At the LAK ΔSCF on r²SCAN geometries level, an O atom (neighbours Zn at 1.94 Å (which has 4 O), In at 2.03 Å (5 O), In at 2.08 Å (3 O); 3.32 Å from the defect) at interstitial H (charge -1; as H on metal; nearest metals In at 1.7 Å, Zn at 2.8 Å, Ga at 3.6 Å and Ga at 3.8 Å) in amorphous InGaZnO4 of low density (4.75 g/cm³) (remark: not checked against measurements; a learned potential made the glass; usually not the lowest form at this charge; without the cell's charged background, about 0.2 eV higher per unit of positive charge) shows a core-electron binding energy shift ΔCEBE of O 1s from the O mean in the defect-free film of -0.59 eV.